| Crystal | Symmetry | Method | Refractive index along the a axis at 589 nm | Refractive index at 589 nm for light polarized along b | Index of refraction along c at a wavelength of 589 nm |
|---|---|---|---|---|---|
| LaS₃Ti | Pnma | r²SCAN shifted to the HSE06 gap | 3.71 | 1.98 | 3.44 |